Calculated properties

Calculations on PtFeRe2 (P-6m2, #187) with r2SCAN meta-GGA yield a G of 119 GPa and an elastic modulus of 313 GPa.

With r2SCAN+rVV10, we obtain for Zr2Y3N4 (P-3m1, #164) (remark: not an altermagnet) a degree of spin polarisation of a current flowing in the best direction of 0.00 %.

With HSE06+D3, we obtain for ZnTe2O3F4 (Pmn21, #31) a theoretical minimum vertical gap between the valence and conduction bands of 5.03 eV, a ρ of 5.45 g/cm3 and an energy above the lowest-energy combination of other phases of 72 meV per atom.

Calculations on SnZr6Si2 (P4/ncc, #130) with r2SCAN meta-GGA yield an E_f of -0.69 eV atom⁻¹.

With r2SCAN meta-GGA, we obtain for the (110) facet of NiScSb (F-43m, #216) (without spin polarization) a surface energy of 0.42 J m⁻².

With r2SCAN+rVV10, we obtain for chalcopyrite SnMgSb2 a volume per atom of 34.3 Å³/atom.

With PBEsol+DMFT at 600 K with a fixed double counting, paramagnetic, we obtain for Ni5Co8 (R-3m, #166) (double counting: fixed, bands: pbesol, kelvin: 600) a charge gap of the paramagnetic DMFT solution of 0.0 eV, a mass enhancement m*/m from DFT+DMFT of 4.02, a Sommerfeld parameter γ per f.u. in dynamical mean-field theory (DMFT) of 684.2 mJ/(mol K²), a largest dynamically screened local magnetic moment along a single axis in the paramagnetic phase (DMFT) of 1.39 μ_B and a largest equal-time local moment ⟨m_z²⟩^(1/2) from dynamical mean-field theory (DMFT) of 1.79 μ_B.

With HSE06 hybrid DFT, we obtain for OsNaCs2O6 (Fmm2, #42) a theoretical electronic band gap of 2.50 eV.